With r²SCAN+rVV10, we obtain for the reaction Hf-O + HBr → Hf-Br + H-O of one molecule with one Hf-O bond in amorphous Hf2Si2O5N2 (at one 2.02 Å bond picked for a low transition state, with the attacked Hf bonded to 3 O and 2 N, and the leaving O to 1 Si and 1 Hf at an angle of 104° to the bond, with the molecule beside it, before it reacts) (remark: a learned potential made the glass) a distance between the attacked Hf and the leaving O of 2.04 Å, an interatomic distance from the attacked Hf center to the Br of the reacting molecule of 3.13 Å, a distance between the attacking molecule's bromine and the transferring hydrogen of 1.44 Å and a distance of the transferred hydrogen atom from the leaving oxygen atom of 2.70 Å.